Calculated properties

* MgV3Si2O8 [R-3m]: r2SCAN+U density 4.35 g/cm³, energy above competing phases 18 meV/atom
* D03 Fe3Ga, double counting: fixed, bands: r2scan, kelvin: 300: r2SCAN+DMFT at 300 K with a fixed double counting magnetic ions' share of the states at the poorer edge of the gap by DMFT, taken as 0 if there is no gap or a wide band sets it 0.00 %
* ZnZrO3 [Pc]: r2SCAN meta-GGA volume 12 Å³ per atom
* CrSbS3 [R-3]: r2SCAN+rVV10 net moment 0.0 μB per atom
* NiPt2Cd [P4/mmm]: r2SCAN meta-GGA (remark: the magnetic order is undecided) largest atomic moment 0.90 μB, magnetisation 0.23 T, size of the spin polarisation at Fermi level 46 %, lead of parallel spins over the best other order 3 meV per magnetic atom
* InSbTe [R-3m]: r2SCAN+rVV10 density 5.84 g/cm³, energy above competing phases 34 meV/atom, cohesive energy 2.91 eV/atom, states at Fermi level 0.05 per eV per atom
* AlMo4N5 [Cm]: r2SCAN meta-GGA energy of formation -0.5 eV per atom
* NiAl2ZrN4 [C2/m]: r2SCAN meta-GGA net moment 0.0 μB per atom
* Ga2Al4O7 [P-3]: r2SCAN meta-GGA density 4.27 g/cm³, energy above competing phases 200 meV/atom, cohesive energy 5.68 eV/atom
* chalcopyrite ZnSnAs2: r2SCAN+rVV10 energy of formation -0.2 eV per atom [experiment: formation enthalpy -58.6 kJ/mol, or -0.152 eV/atom]
* Co3MoN4 [P-43m]: DFT (PBEsol) volume 10 Å³ per atom
* As2PoSe2 [R-3m], (0001) surface plane: r2SCAN+D4 surface energy 0.2 J/m²
* La3O4F [P-1]: r2SCAN meta-GGA volume 18 Å³ per atom
* ScAs3S6 [P21/c]: r2SCAN+rVV10 volume 23 Å³ per atom
* Fe4Os [I4/mmm]: r2SCAN with spin-orbit coupling in second variation orbital moment of the most magnetic atom in r2SCAN 0.090 μB
* Sc2NbO5 [P21/c]: r2SCAN meta-GGA density 4.52 g/cm³, energy above competing phases 77 meV/atom, cohesive energy 6.99 eV/atom
* Th3HfO8 [Pm-3m]: r2SCAN meta-GGA density 10.16 g/cm³, cohesive energy 7.89 eV/atom
* ScInHfS5 [P-1]: r2SCAN+rVV10 energy of formation -1.6 eV per atom
* Nb3N4 [C2/m]: r2SCAN meta-GGA density 6.81 g/cm³, energy above competing phases 71 meV/atom, cohesive energy 6.64 eV/atom, states at Fermi level 0.39 per eV per atom
* Zn8Fe2O11 [P2]: r2SCAN+U volume 12 Å³ per atom
* Sc8MnRh7 [Pm-3m]: r2SCAN meta-GGA largest atomic moment 3.91 μB, magnetisation 0.16 T, size of the spin polarisation at Fermi level 11 %, lead of parallel spins over the best other order 34 meV per magnetic atom
* Nb4VO12 [P1]: r2SCAN+U (remark: the magnetic order is undecided) net moment 0.1 μB per atom
* Si2Se3 [C2/m]: r2SCAN+rVV10 energy of formation -0.4 eV per atom
* TiSn3Sb5 [Pm]: r2SCAN+rVV10 density 6.90 g/cm³, energy above competing phases 42 meV/atom, cohesive energy 3.37 eV/atom, states at Fermi level 0.35 per eV per atom
* KSrTiOsO6 [F-43m], (110) surface plane: r2SCAN+U work function 4.2 eV
* CaPtW3O12 [R-3], start: HSE06: derived from G0W0@HSE06 widening of HSE06's gap by G0W0 1.24 eV
* CoRuO2(BO3) [P21/c]: r2SCAN+U energy of formation -1.6 eV per atom
* Al2Ti3O5 [C2/c]: r2SCAN+U largest atomic moment 0.84 μB, magnetisation 0.00 T
* Ca2RuO3(OH)3 [R3]: r2SCAN+rVV10 energy of formation -1.9 eV per atom
* AlCrO4F [Pnma]: r2SCAN+rVV10 energy of formation -2.5 eV per atom
* FeAlTeO6 [P-421m]: r2SCAN meta-GGA largest atomic moment 3.89 μB, magnetisation 0.00 T, lead of parallel spins over the best other order -101 meV per magnetic atom
* alpha-KAlH4: r2SCAN meta-GGA shear modulus 8 GPa, Young's modulus 19 GPa